First-principles data

Calculations on one H atom on free-standing pristine monolayer 1H-MoS2 (at the transition state for passing through) with r2SCAN+rVV10 yield a distortion energy of the sheet of 0.49 eV and a total magnetic moment of 1 μB.
With r2SCAN+rVV10, we obtain for single Re atom on free-standing ML 1T-PtSe2 with a top-bottom Se vacancy pair at the shortest possible separation (activated state for permeation through the membrane) an E_def of the sheet of 2.02 eV.
With r2SCAN+rVV10, we obtain for a lone cesium (Cs) atom on free-standing monolayer h-BN with a six-atom vacancy cluster forming one ring (activated state for permeation through the membrane) an E_def of the sheet of 0.67 eV.